Simulation summary

- NiCu5 [P-3m1], (11-20) surface, 6.3 Å film: HSE12s (remark: doubtful) vacuum work function 4.21 eV
- Zr3Au [P4/mmm], (110) surface, 11.3 Å film: r²SCAN vacuum work function 3.85 eV
- intermetallic MgIr8, (110) film, ~12 Å thick ({100} of the parent cubic lattice), outermost Ir replaced by Ru: HISS vacuum work function 4.79 eV
- calcium indium oxide (Ca4In2O) [I41/amd], (110) facet, 8.6 Å thick film: r²SCAN vacuum work function 2.83 eV
- (10-10)-oriented intermetallic CaZnSn surface [P63mc], 16.0 Å thick film: r²SCAN vacuum work function 4.22 eV
- magnesium cadmium selenide (MgCdSe2) [R-3m], (11-20) facet, 5.9 Å thick film: HSEsol vacuum work function 5.05 eV
- yttrium molybdenum antimonide (Y6MoSb2) [P-62m], (10-10) facet, 21.0 Å thick film: r²SCAN vacuum work function 2.88 eV
- (11-20)-oriented intermetallic V3Cr4 surface [R3m], 6.1 Å thick film: r²SCAN+rVV10 vacuum work function 4.96 eV
- HfS2SnTe2 [P2/m], sheet, layer count 1: LDA (remark: doubtful) vacuum work function 5.70 eV
- hafnium titanium niobium silicide (HfTiNbSi6) [Imm2], (110) facet, 9.1 Å thick film: PBEsol vacuum work function 3.96 eV
- manganese disulfide, sheet: LDA vacuum work function 5.78 eV
- TiV2Mn [Immm], (100) surface, 8.8 Å film: LDA vacuum work function 3.71 eV
- (001)-oriented intermetallic ReAl12 surface [Im-3], 7.5 Å thick film: PBEsol (remark: doubtful) vacuum work function 3.97 eV
- manganese nickel sulfide (MnNiS4), As at the S position (As_S) (next to 1 Mn and 2 Ni) in a sheet, site fraction 1/24: r²SCAN (remark: doubtful) vacuum work function 5.90 eV
- Cu2SbTe3 [Cc], (010) surface, 7.3 Å film: PBEsol vacuum work function 4.83 eV
- (110)-oriented intermetallic CoCu3Al4 surface [P4/mmm], 4.1 Å thick film: PBEsol vacuum work function 4.68 eV